First-principles data

Within PBEsol, hexagonal Ru6HfGe4 (No. 187) is found to have a bulk modulus B of 230 GPa. tetragonal CaNb2In4 (No. 139) was studied in HSE06, where its bulk modulus B equals 94 GPa. trigonal Ta3Co7MoAl (No. 156) was studied in PET-OMat-S (machine-learned potential), where its bulk modulus B equals 222 GPa. Within EAM (force field), tetragonal MgTaAg6 (No. 123) (in the MgTaPd6 lattice) is found to have a bulk modulus B of 165 GPa. Within PET-OMAD-S (machine-learned potential), rhombohedral Pb3CdS2Se2 (No. 160) is found to have a bulk modulus B of 55 GPa. orthorhombic CuInSbTe4 (No. 74) was studied in r2SCAN, where its bulk modulus B equals 50 GPa. Within PET-MAD-S 1.6 (machine-learned potential), tetragonal AgIn3As2S2 (No. 115) is found to have a bulk modulus B of 54 GPa. Within PET-OMat-S (machine-learned potential), orthorhombic Cs2TlBr3 (No. 71) is found to have a bulk modulus B of 12 GPa. Ta2P (Pnma) was studied in PET-OMat-S (machine-learned potential), where its bulk modulus B equals 204 GPa. NiAgGa4 (P4/mmm) was studied in SevenNet-l3i5 (machine-learned potential) (remark: doubtful: it relaxed to a cell whose proportions differ from the given one's by over 8%), where its bulk modulus B equals 71 GPa. rhombohedral CsScSSe (No. 160) was studied in HSE06, where its bulk modulus B equals 45 GPa. tetragonal Mn8Ru3Pd (No. 123) was studied in PBEsol (remark: doubtful), where its bulk modulus B equals 181 GPa. Within PBEsol, trigonal FrAg3S2 (No. 164) is found to have a bulk modulus B of 13 GPa. trigonal Ta3TiC2Pb2 (No. 156) (in the Ta3TiC2Ge2 lattice) was studied in r2SCAN, where its bulk modulus B equals 305 GPa. BaCd2 (Imma) was studied in r2SCAN, where its bulk modulus B equals 30 GPa. tetragonal LaCo2Ga2 (No. 129) was studied in PBEsol, where its bulk modulus B equals 118 GPa. Within PET-MAD-S 1.6 (machine-learned potential), hexagonal HfTiAsB (No. 186) (in the HfTiAsP lattice) is found to have a bulk modulus B of 92 GPa. BaSnS3 (Cmcm) was studied in PET-MAD-S 1.6 (machine-learned potential) (remark: doubtful: the cell is unstable against strain in DFT), where its bulk modulus B equals 59 GPa. Within SevenNet-l3i5 (machine-learned potential), Ru2NiSnSi2 (P4/mmm) (on the lattice of Ru2NiGeSi2) (remark: doubtful: a control may not isolate what it is meant to, or may not be quite as described) is found to have a bulk modulus B of 279 GPa. Within PBEsol, hexagonal VNiSi (No. 189) (remark: not the ground state) is found to have a bulk modulus B of 211 GPa. trigonal HfMoSi2C4 (No. 156) was studied in MACE-MPA-0 (machine-learned potential) (remark: doubtful: it relaxed to a cell whose proportions differ from the given one's by over 8%), where its bulk modulus B equals 179 GPa. Cu2Pt (P-3m1) was studied in r2SCAN, where its bulk modulus B equals 194 GPa. rhombohedral ZnAlPSe (No. 160) was studied in r2SCAN, where its bulk modulus B equals 78 GPa. tetragonal PbGeSi4N8 (No. 82) was studied in PBEsol, where its bulk modulus B equals 213 GPa.